Calculated properties

- LaCl₃(10-10) surface, top La atom (originally bonded to 8 Cl) carrying 1 C2H5 (the surface has 1 Cl fewer), 1.96 nm² supercell: r²SCAN+rVV10 La Bader charge 2.10 e, total ligand charge by Bader partitioning -0.54 e, displacement of the La atom away from the surface -0.05 Å, shortest bond distance from the La atom to the surface 2.90 Å, number of bonds still linking the La atom to the surface 7